First-principles data

Calculations on tetragonal IrFe6W (P4/mmm) with GGA-PBEsol yield a formation energy of 0.03 eV/atom. With TPSS, we obtain for orthorhombic In2AuNi2Sn (Cmmm) (remark: doubtful: it includes the strain energy of another functional's geometry) a formation energy of -0.15 eV/atom.